First-principles data

Ru substituting for Si at the coincidence interface of tetragonal WSi2(110) with Ti-terminated TiN(111) (Γ = 1/0.71 atoms/nm², 4:9 interface supercell, twisted by 0.2°, TiN lattice strained 1.2% and 0.4%) was studied in r2SCAN (remark: not checked against measurements; an idealized interface, with no sites tried inside the TiN; the conductor would break within itself first), where its free-surface segregation energy from a substitutional site in bulk WSi2 (negative if bound) (solute on the WSi2 fracture surface) equals -3.55 eV.
Within r2SCAN, Ti substituting for Si at the coincidence interface of tetragonal WSi2(110) with Ta-terminated WC-type TaN(0001) (one solute atom per 0.71 nm², matched at 4:9 surface cells, rotated by 0.2°, TaN strained by 3.1% and 2.3%) (remark: not checked against measurements; an idealized interface, with no sites tried inside the TaN; the host has moments that may be an artifact; the conductor would break within itself first) is found to have a free-surface segregation energy from a substitutional site in bulk WSi2 (negative if bound) (solute on the WSi2 fracture surface) of -1.76 eV.